Simulation summary

NO on δ-Ni2Si(100), Ni-terminated, in the b < a < c axis setting by RPBE//rev-vdW-DF2 (remark: the same calculation in rev-vdW-DF2 missed its lab check) => chemisorption or physisorption energy (negative if bound) -1.77 eV, formation energy relative to NH3(g), H2O(g) and H2(g) 2.33 eV
the reaction MoO2Cl2* + H* → MoO2Cl* + HCl* on Mo(321) precovered with 10.8 H per nm², 1.11 nm² cell by RPBE//rev-vdW-DF2 (remark: a pose with a barely broken bond is lower; an adsorbed state may be short-lived; it may split as it lands; the layer rearranges into a higher form than its reference, and a lower one may exist; only an estimate, as no saddle converged) => activation energy relative to the separately adsorbed reactants 1.74 eV
wurtzite AlN with Ca on 16.7% of the cation sites and Si on 16.7% of the cation sites, (0001) film at +1% biaxial strain, one quasi-random Al32Ca8Si8N48 cell by LDA (remark: not checked against measurements) => stiffened longitudinal acoustic velocity along c 9.55 km s⁻¹
amorphous In-Ga-Zn-O (In:Ga:Zn = 5:1:6), O atom (neighbours In at 2.13 Å (which has 6 O), In at 2.17 Å (5 O), In at 2.18 Å (5 O), In at 2.23 Å (6 O)), pristine structure from quench run 1, 1 eV line broadening, absolute energy scale set by the measured peak of ZnO by r2SCAN with half a core hole (remark: such values missed their lab check; a learned potential made the glass) => photon energy at which the O K-edge absorption cross section first reaches 0.25 Mb 531.58 eV, O K-edge XAS intensity-weighted average energy (IWAE, 528–548 eV) 538.34 eV, position of the 1st of 2 absorption peaks at the O K edge 534.1 eV, absorption peak position E_peak at the O K edge (peak 2 of 2) 538.7 eV
amorphous In-Ga-Zn-O (In:Ga:Zn = 1:3:2), Zn atom (bonded to 5 O at 2.00 to 2.31 Å), quenched sample no. 1, free of defects by LAK on r2SCAN geometries (remark: such values missed their lab check; a learned potential made the glass; the sign means little, as η is near 1) => ⁶⁷Zn NQCC (C_Q) -19.5 MHz
atomic Cl adsorbed on Al-terminated θ-CuAl2(001) precovered with 9.6 Cl per nm², slab cell with a surface area of 1.46 nm² by RPBE//rev-vdW-DF2 (remark: the same calculation in rev-vdW-DF2 missed its lab check on clean surfaces; the surface itself rearranges; an adsorbed state may be short-lived; the layer has a lower arrangement that the search missed; may include a further rebuilding of the surface) => chemisorption or physisorption energy (negative if bound) -2.69 eV, adsorption energy penalty vs. the clean surface (positive = weaker binding) 0.89 eV
freestanding (-111)-oriented monoclinic ZrO2 (P21/c) thin film with a thickness of 6 cation layers, lanthanum doping in the innermost layers, 2 La in place of Zr plus 1 O vacancy per 44 Å², bare surfaces by r2SCAN+rVV10 (remark: not checked against measurements) => average effective coordination number (ECN) of lanthanum atoms 6.6, average bond length d_avg at the La site 2.409 Å, average Bader charge on the lanthanum atoms 2.13 e, minimum distance between lanthanum atoms 3.65 Å, minimum distance between La and the oxygen vacancy 1.65 Å, average change in host bond vectors far from the dopant sites 0.07 Å
polar Pca2₁ phase of Hf0.5Zr0.5O2 with 12.5 cat.% Sc and compensating vacancies on 3.12% of O sites, biaxially strained (+2%) (001) film, one Hf14Zr14Sc4O62 special quasi-random supercell, monodomain state, direction 1 the long axis and direction 3 the polar axis, with P measured from fluorite by r2SCAN+rVV10 (remark: not checked against measurements) => piezoelectric stress constant e33 -1.47 C/m², piezoelectric stress constant e31 -1.77 C/m², piezoelectric stress constant e32 -1.61 C/m², piezoelectric stress constant e15 -0.24 C/m², piezoelectric stress constant e24 0.53 C/m²
α-aluminum(III) oxide, C_{O}-Si_{Al} pair, C1 geometry, q = -3 by r²SCAN => carbon–silicon bond distance in the defect center 1.702 Å, net spin magnetic moment 0 μ_B
amorphous In-Ga-Zn-O (In:Ga:Zn = 1:2:1), In atom (bonded to 7 O at 2.08 to 2.60 Å), quenched sample no. 2, free of defects by r²SCAN (remark: such values missed their lab check, which had only other elements; a learned potential made the glass) => ¹¹⁵In quadrupolar coupling constant C_Q 175 MHz, η_Q 0.56
free pair of neutral lanthanum and bismuth atoms, lowest-lying state found, measured from the free-atom dissociation limit by scalar-relativistic MP2 (remark: not checked against measurements; lacks spin-orbit coupling, which matters here) => interaction potential at an internuclear distance of 2 Å 8.041 eV, interaction potential at an internuclear distance of 2.2 Å 2.070 eV, interaction potential at an internuclear distance of 2.4 Å -1.155 eV, interaction potential at an internuclear distance of 2.6 Å -2.521 eV
Si-doped InP (F-43m, 6.1×10²⁰ cm⁻³, 3.12% of P sites substituted), without spin-orbit coupling, r2SCAN+rVV10 cell size and shape kept as before doping, periodically spaced neutral dopants by r²SCAN (remark: not checked against measurements) => Fermi level position below the valence band maximum 0.155 eV, E_C − E_F 1.173 eV